DFT results

Task: estimate the r2SCAN result for EuAu2Si2 [I4/mmm].
Answer: N(E_F) including spin-orbit coupling 0.58 per eV per atom

Q: What does r2SCAN give for Sc2BaSi3O10 [P21/m]?
A: The magnitude of e²qQ/h at the Sc site is 14.3 MHz and the highest Sc NQR frequency is 2.81 MHz.